Computed values

Compound	Symmetry	Theory	min. pitch of two adjacent waveguides operating at 1550 nm [nm]
AgMgGaSe3	Cm	MPB, on r2SCAN+rVV10 with the gap of HSE06	1622